First-principles data

r2SCAN+rVV10 with HSE06 band edges + a polaron self-interaction correction gives the point defect Re_Zn in ZnMgSe2 (P-4m2) (alloy with an ordered atomic arrangement) (remark: such peaks were too low in GaN) a luminescence band maximum for radiative capture of a hole by the defect with charge 0 of 1.63 eV.

r2SCAN with HSE06 band edges gives Co on C's site in Si2CN4 (Aea2) (remark: such peaks were too low in GaN; this method missed its lab check on levels) a luminescence band maximum for radiative capture of a hole by the defect with charge -1 of 2.06 eV.

r2SCAN with HSE06 band edges gives the point defect Ni_Si in zircon-type HfSiO4 (remark: such peaks were too low in GaN; this method missed its lab check on levels) a luminescence band maximum for radiative capture of a hole by the defect with charge -2 of 2.93 eV.